When AgTl3P2Se2 (P-4m2) is calculated with PBEsol (remark: without LO-TO splitting), the top optical phonon is 279 cm-1.

When Sn4CuPd2 (R-3m) (shear strain of +5.4% between the [0001] and [1-100] directions) is calculated with PET-OMAD-S (machine-learned potential) (remark: without LO-TO splitting), the top optical phonon is 223 cm-1.

When Lu3MgO (Pm-3m) (under biaxial strain of +2% in the (111) plane) is calculated with PET-OMAD-S (machine-learned potential) (remark: without LO-TO splitting), the top optical phonon is 331 cm-1.

When Zn5Se4Te (R3m) is calculated with r2SCAN (remark: without LO-TO splitting), the top optical phonon is 239 cm-1.

When HgPt2Fe (P4/mmm) (same cell size and shape as FePt2Zn) is calculated with PBEsol (remark: without LO-TO splitting), the top optical phonon is 316 cm-1.

When SnS (Fm-3m) (same cell size and shape as ZnS) is calculated with r2SCAN (remark: without LO-TO splitting), the top optical phonon is 266 cm-1.

We ran PBEsol on AlB4N5 (Imm2) (remark: without LO-TO splitting) and found that its top optical phonon is 1141 cm-1.

We ran r2SCAN on NiRh3Ca2 (R-3m) (remark: without LO-TO splitting) and found that its top optical phonon is 257 cm-1.

We ran PBEsol on CdSe (R3m) (same cell size and shape as CdS) (remark: without LO-TO splitting) and found that its top optical phonon is 233 cm-1.

When ZnPt3Ag2 (P4/mmm) is calculated with LDA (remark: without LO-TO splitting), the top optical phonon is 242 cm-1.

When Ga2AlAs3 (P3m1) (+3.6% biaxial strain in the (0001) plane) is calculated with PBEsol (remark: without LO-TO splitting), the top optical phonon is 359 cm-1.

When TaHfSi2C4 (P3m1) is calculated with r2SCAN (remark: without LO-TO splitting), the top optical phonon is 879 cm-1.